wurtzite-structure ZnO containing 25 at.% sodium and 25 at.% gallium relative to total cations, fully relaxed, one Zn₂₄Na₁₂Ga₁₂O₄₈ SQS, uniform switching through the layered hexagonal (P6_3/mmc) structure by r2SCAN+rVV10 -> mean anion displacement relative to the cations 1.198 Å, path-averaged Z* per anion -2.02 e
Gd,Ta-codoped polar orthorhombic ZrO₂ (Pca2₁) with 6.25% Gd and 6.25% Ta on the cation sites, zero stress, one Zr₂₈Gd₂Ta₂O₆₄ SQS supercell, coherent switching path through the t-phase by r2SCAN+rVV10 -> mean anion displacement relative to the cations 0.571 Å, path-averaged Z* per anion -1.97 e
wurtzite Al₀.₆₇Sc₀.₃₃N alloyed with Lu at 12.5% of the cation sites, fully relaxed, one Al₂₆Sc₁₆Lu₆N₄₈ SQS, uniform switching through the layered hexagonal (P6_3/mmc) structure by r2SCAN+rVV10 -> mean anion displacement relative to the cations 0.930 Å, path-averaged Z* per anion -3.07 e
polar orthorhombic (Pca21) HfO2 with Ce on 12.5% of the cation sites, stress-free, one quasi-random Hf28Ce4O64 cell, uniform polarization reversal through the tetragonal structure by r2SCAN+rVV10 -> mean anion displacement relative to the cations 0.540 Å, path-averaged Z* per anion -1.93 e
vacancy-compensated Mg-doped Pca2₁ HfO₂, Mg on 3.12% of cation sites and vacancies on 1.56% of O sites, (111)-oriented film at -1% epitaxial strain, biaxial, one Hf₃₁MgO₆₃ special quasirandom structure, uniform switching through the Pbcm phase, oxygen ions passing through the cation planes by r2SCAN+rVV10 -> mean anion displacement relative to the cations 0.680 Å, path-averaged Z* per anion -2.02 e
Lu,Ta-codoped polar orthorhombic Hf₀.₅Zr₀.₅O₂ (Pca2₁) with 3.12% Lu and 3.12% Ta on the cation sites, zero stress, single Hf₁₅Zr₁₅LuTaO₆₄ SQS, homogeneous polarization switching via Pbcm, O ions crossing the cation planes by r2SCAN+rVV10 -> mean anion displacement relative to the cations 0.693 Å, path-averaged Z* per anion -2.03 e
vacancy-compensated Sc-doped Pca2₁ Hf₀.₅Zr₀.₅O₂, Sc on 6.25% of cation sites and vacancies on 1.56% of O sites, -1% biaxially strained (001) film, disorder represented by a single Hf₁₅Zr₁₅Sc₂O₆₃ SQS, concerted polarization flip along the tetragonal pathway by r2SCAN+rVV10 -> mean anion displacement relative to the cations 0.556 Å, path-averaged Z* per anion -2.00 e
vacancy-compensated Pb-doped Pca2₁ ZrO₂, Pb on 6.25% of cation sites and vacancies on 3.12% of O sites, zero stress, single Zr₃₀Pb₂O₆₂ SQS, homogeneous polarization switching via Pbcm, O ions crossing the cation planes by r2SCAN+rVV10 -> mean anion displacement relative to the cations 0.670 Å, path-averaged Z* per anion -2.07 e
vacancy-compensated Sr-doped Pca2₁ ZrO₂, Sr on 3.12% of cation sites and vacancies on 1.56% of O sites, Zr₃₁SrO₆₃ SQS (one configuration), (001) film strained biaxially by 0%, collective polarization reversal with role reversal of polar and spacer layers by r2SCAN+rVV10 -> mean anion displacement relative to the cations 0.536 Å, path-averaged Z* per anion -1.97 e
Gd–Sc co-doped polar o-phase Hf₀.₅Zr₀.₅O₂ (Pca2_1) with Gd on 3.12% and Sc on 3.12% of cation sites, compensated by vacancies on 1.56% of O sites, zero stress, one Hf₁₅Zr₁₅GdScO₆₃ SQS supercell, coherent switching path through the t-phase by r2SCAN+rVV10 -> mean anion displacement relative to the cations 0.527 Å, path-averaged Z* per anion -1.96 e
polar orthorhombic (Pca21) ZrO2 with Sc on 6.25% of the cation sites and compensating vacancies on 1.56% of the O sites, (111) film at +2% biaxial strain, one quasi-random Zr30Sc2O63 cell, uniform polarization reversal with oxygen crossing the cation planes, through Pbcm by r2SCAN+rVV10 -> mean anion displacement relative to the cations 0.768 Å, path-averaged Z* per anion -2.01 e
polar orthorhombic Pca2_1 phase of HfO₂ with 12.5% of its cations replaced by Al plane by plane in adjacent planes normal to its a axis and 3.12% of its O sites vacant for charge compensation, uniform switching with interconversion of polar and spacer layers, Hf₂₈Al₄O₆₂ supercell, no external stress by r2SCAN+rVV10 -> mean anion displacement relative to the cations 0.412 Å, path-averaged Z* per anion -1.94 e
polar orthorhombic (Pca21) HfO2 with Co on 6.25% of the cation sites and compensating vacancies on 3.12% of the O sites, stress-free, one quasi-random Hf30Co2O62 cell, uniform polarization reversal with the polar and spacer layers swapping roles by r2SCAN+rVV10 -> mean anion displacement relative to the cations 0.530 Å, path-averaged Z* per anion -1.95 e
vacancy-compensated Ba-doped Pca2₁ HfO₂, Ba on 3.12% of cation sites and vacancies on 1.56% of O sites, Hf₃₁BaO₆₃ SQS (one configuration), (001) film strained biaxially by 0%, collective polarization reversal with role reversal of polar and spacer layers by r2SCAN+rVV10 -> mean anion displacement relative to the cations 0.537 Å, path-averaged Z* per anion -1.95 e
polar orthorhombic (Pca21) ZrO2 with La on 12.5% of the cation sites and F on 6.25% of the anion sites, stress-free, one quasi-random Zr28La4O60F4 cell, uniform polarization reversal through the tetragonal structure by r2SCAN+rVV10 -> mean anion displacement relative to the cations 0.510 Å, path-averaged Z* per anion -1.84 e
defective WZ ZnO with an uncompensated vacancy fraction of 4.17% on the O sublattice, stress: 0, cell: Zn₄₈O₄₆, polarization switching: homogeneous, path: via layered hexagonal by r2SCAN+rVV10 -> mean anion displacement relative to the cations 1.232 Å, path-averaged Z* per anion -2.09 e